{"formula": "amorphous Ga-Zn oxide (Ga:Zn = 5:1)", "case": "Ga atom (bonded to 5 O at 1.89 to 1.97 Å), defect-free, quenched sample 3", "xc": "r2SCAN", "remark": "such values missed their lab check; a learned potential made the glass", "quadrupole coupling C_Q of ⁷¹Ga [MHz]": 17.5, "field-gradient asymmetry η": 0.67}
{"formula": "CH3OH* → CH3* + OH* on C6H6/Mo(321) (C6H6 precoverage = 1.2 nm⁻²)", "case": "in-plane cell area 1.67 nm²", "xc": "RPBE//rev-vdW-DF2", "remark": "any barrier to entering the layer is left out", "energy of the transition state relative to the gas-phase reactant [eV]": 0.41}
{"formula": "gas-phase dissociative ionization e⁻ + InCl2(SMe) → InCl2 + SMe⁺ (rearranged) + 2 e⁻", "xc": "r²SCAN-D4//ωB97X-D3(BJ)", "remark": "not checked against measurements", "thermochemical threshold energy at 0 K [eV]": 10.64}
{"formula": "Si42C10O64 model of amorphous silicon oxycarbide containing 9 at.% carbon and no hydrogen", "case": "reaction Si-C + HBr → Si-Br + H-C of one molecule with one Si-C bond, cleavage of one 1.88 Å bond chosen for a low-lying transition state, between an attacked Si bonded to 2 O and 2 C and a leaving C bonded to 4 Si at 87°, 109° and 139° to the cleaved bond", "xc": "r²SCAN+rVV10", "remark": "barely checked against measurements; the glass is a bond-switching model; probably about 0.2 eV too low, to judge by coupled cluster on molecules", "transition-state energy (relative to the free gas and the empty glass) [eV]": 1.32, "activation barrier (from the molecule's lowest state beside the bond) [eV]": 1.76}
{"formula": "cadmium telluride", "sg": "F-43m", "case": "under equibiaxial tensile strain in the (100) plane, relaxed along the normal", "xc": "r2SCAN", "remark": "past the first instability in r2SCAN", "in-plane normal stress (along [010], at the highest stress, positive in tension) [GPa]": 7.76, "in-plane normal stress (perpendicular to [010] in the plane, at the highest stress, positive in tension) [GPa]": 7.76, "shortest Cd-Te distance (among the unstrained crystal's neighbours, at the highest stress) [Å]": 3.09, "longest Cd-Te distance (among the unstrained crystal's neighbours, at the highest stress) [Å]": 3.09}
{"formula": "solid Dy(C5Me5)2(C5HMe4) (C5HMe4 has SMILES Cc1c(C)c(C)[cH-]c1C)", "case": "molecular crystal, space group P-1, 4 formula units per primitive cell", "xc": "rev-vdW-DF2", "density [g/cm³]": 1.495}
{"formula": "tetragonal PbTiO3", "sg": "P4mm", "case": "N on O's site, on the 2c site with 2 Ti neighbours at a mean 1.97 Å", "xc": "DD-RSH-CAM", "remark": "a further charge may be stable; this method missed its lab check", "highest stable charge [e]": 5}
{"formula": "GaAlAs2 (space group P-4m2) in which Mg replaces 6.25% of the Ga atoms (6.8×10²⁰ cm⁻³)", "case": "ordered alloy supercell, periodic charge-neutral doping, pristine r2SCAN lattice constants, SOC not included", "xc": "r2SCAN", "remark": "the same calculation in HSE06 missed its lab check", "calculated change in the band gap on doping (between the host-like band edges) [eV]": 0.019}
{"formula": "diffusion of the interstitial F along the Σ9 (221)[1-10] symmetric tilt grain boundary in CsCl-type RuAl", "xc": "RPBE", "remark": "not checked against measurements", "migration barrier (along [1-10]) [eV]": 2.08, "migration barrier (along [11-4]) [eV]": 2.10, "migration barrier in the easiest direction minus the bulk's [eV]": 1.98, "migration barrier in the easiest direction minus the bulk's, plus the segregation energy [eV]": -0.52}
{"formula": "molybdenum disilicide", "sg": "I4/mmm", "case": "Y_Si", "xc": "r2SCAN", "remark": "not checked against measurements; may not be converged with the cell's size", "solution energy (against bulk Y and bulk Si) [eV]": 3.14}
{"formula": "tantalum carbide", "sg": "Fm-3m", "case": "Cr_i", "xc": "PBEsol on r²SCAN geometries", "remark": "not checked against measurements", "solution energy (against bulk Cr) [eV]": 7.08}
{"formula": "NbP", "sg": "I41md", "case": "free-standing 0.66 nm thick (112) film, 6 atomic layers, unlike faces with the top one Nb-terminated, with 3.4 F atoms/nm² adsorbed in an ordered layer on the top face, 300 K, current along [1-10]", "xc": "RPBE on rescaled r²SCAN geometries", "remark": "not checked against measurements; functionals differ widely on its moments", "ballistic conductance per width (Fermi level shifted by -0.2 eV) [G₀/nm]": 1.40, "ballistic conductance per width (Fermi level shifted by -0.1 eV) [G₀/nm]": 1.96, "ballistic conductance per width (Fermi level shifted by +0.1 eV) [G₀/nm]": 3.43, "ballistic conductance per width (Fermi level shifted by +0.2 eV) [G₀/nm]": 3.36}